Computed values

Compound, Case, Theory, Remark, Result
bare ruthenium(0001), "reaction Hf(MeCp)2Me2 → Hf(MeCp)Me2* + MeCp* (Hf(MeCp)2Me2 = dimethylbis(methylcyclopentadienyl)hafnium) at a full inhibitor layer of butanethiol (bound by BuSH → C4H9S* + ½ H2; 5.7 per nm²), less one molecule per cell,, 1.57 nm² surface unit cell, gas-phase pressure of 10 Pa", transition-state theory on r2SCAN+rVV10, "not checked against measurements; from a constrained structure, not a true saddle; with estimated vibrations", "log₁₀ of the Arrhenius prefactor for the surface reaction starting from the adsorbed state, in s⁻¹, at 250 °C 11.8; log10 of the surface reaction rate constant relative to the adsorbed state, k in s⁻¹, T = 250 °C -38.8"
hydroxylated monoclinic HfO₂(-111) surface with 2.3 terminal and 2.3 bridging OH groups per nm², "HfCl4 adsorbed on a full inhibitor layer of butanethiol (bound by BuSH + OH* → C4H9S* + H2O; 3.8 per nm²), 1.31 nm² surface unit cell, gas-phase pressure of 10 Pa", transition-state theory on optB88-vdW//r2SCAN+rVV10, not checked against measurements; it binds more strongly between the inhibitors; rates may be too high at low temperature; with estimated vibrations, "log10 θ_mol,eq (fractional, non-reactive) at 250 °C -4.7"
amorphous SiO2 with 4.1 OH per nm², "bis(cyclopentadienyl)nickel adsorbed on a full inhibitor layer of (dimethylamino)trimethylsilane (bound by SiMe3(NMe2) + H* → SiC3H9* + C2H7N; 2.8 per nm²), 1.45 nm² cell", rev-vdW-DF2//r2SCAN+rVV10, not checked against measurements; one patch of a glass that a learned potential made; the slab has a lower form, "molecular E_ads, negative for exothermic adsorption -0.48 eV"
bare TiN(100) slab, "tricarbonyl(trimethylenemethane)ruthenium adsorbed on a full inhibitor layer of diethyl sulfide (bound by Et2S → C2H5S* + C2H5*; 2.2 per nm²), supercell area of 1.78 nm²", rev-vdW-DF2//r2SCAN+rVV10, not checked against measurements; its electronic state is in doubt, "molecular E_ads, negative for exothermic adsorption -0.78 eV"
bare tungsten(110), "tetrakis(dimethylamido)hafnium adsorbed on a full inhibitor layer of dichlorodimethylsilane (bound by SiMe2Cl2 → SiC2H6* + 2 Cl*; 2.0 per nm²), supercell area of 1.48 nm²", r2SCAN+rVV10, "not checked against measurements; the inhibitors move aside, over an unknown barrier", "molecular E_ads, negative for exothermic adsorption -0.86 eV"
bare Cu(111), "reaction Cu(dmap)2 → Cu(dmap)* + dmap* (Cu(dmap)2 = bis(1-dimethylamino-2-propoxo)copper), 1.48 nm² cell", r2SCAN+rVV10, this method missed its lab check on barriers; a higher saddle may lie on the way, ETS relative to the separated reactants -2.18 eV